compound  system  method  remark  result
AlH2(CH3)* → AlH(CH3)* + H* on the Al-terminated D0₂₃ ZrAl3(110) surface  -  harmonic transition-state theory on r2SCAN+rVV10//rev-vdW-DF2  the same calculation in rev-vdW-DF2 missed its lab check on barriers  log10 of the forward rate constant in s⁻¹ at 200 °C 9.8; log10 of the forward rate constant in s⁻¹ at 300 °C 10.5; log10 of the forward rate constant in s⁻¹ at 400 °C 11.0; log10 of the backward rate constant in site⁻¹ s⁻¹ at 300 °C and unit coverages 11.5; log10 of the reactive sticking coefficient at 300 °C 0.0
conversion of adsorbed CCCH2CH2CHO and adsorbed oxygen into adsorbed CCCH2CH2CO and adsorbed OH on Ir(100)  -  harmonic transition-state theory on rev-vdW-DF2  this method missed its lab check on barriers  log10 of the forward rate constant in s⁻¹ at 200 °C, per site at unit coverages 8.3; log10 of the forward rate constant in s⁻¹ at 300 °C, per site at unit coverages 9.1; log10 of the forward rate constant in s⁻¹ at 400 °C, per site at unit coverages 9.7; log10 of the backward rate constant in site⁻¹ s⁻¹ at 300 °C and unit coverages 2.6
MoF6* dissociation to MoF5* and F* on Mo/Si-terminated t-MoSi2(110)  -  harmonic transition-state theory on r2SCAN+rVV10//rev-vdW-DF2  the same calculation in rev-vdW-DF2 missed its lab check on barriers; DFT didn't follow the whole path  log10 of the forward rate constant in s⁻¹ at 200 °C 9.4; log10 of the forward rate constant in s⁻¹ at 300 °C 10.0; log10 of the forward rate constant in s⁻¹ at 400 °C 10.4; log10 of the backward rate constant in site⁻¹ s⁻¹ at 300 °C and unit coverages -2.7; log10 of the reactive sticking coefficient at 300 °C 0.0
reaction Rh(cod)(Cp)* → Rh(cyclo[CCH2CH2CHCHCH2CH2CH])(Cp)* + H* on Rh(211)  cod: 1,5-cyclooctadiene  harmonic transition-state theory on r2SCAN+rVV10//rev-vdW-DF2  the same calculation in rev-vdW-DF2 missed its lab check on barriers; an adsorbate's ring lies on the surface, and has nearly left its metal; the slab's lower magnetic state isn't used  log10 of the forward rate constant in s⁻¹ at 200 °C 10.5; log10 of the forward rate constant in s⁻¹ at 300 °C 11.0; log10 of the forward rate constant in s⁻¹ at 400 °C 11.3; log10 of the backward rate constant in site⁻¹ s⁻¹ at 300 °C and unit coverages -5.2